First-principles data

formula; symmetry; system; theory; average volume per atom [Å3/atom]
Cu₂SiGeAs₂Te₂; R3m, No. 160; 1 + 1 superlattice; r2SCAN; 24.0
Zn₄S₂SeTe; P4̄m2, No. 115; -; AM05; 22.7
Zr₃SiC; Cmcm, No. 63; -; PBEsol; 16.8
VMoNi4; Pmmn; 2 + 2 superlattice; r2SCAN; 11.6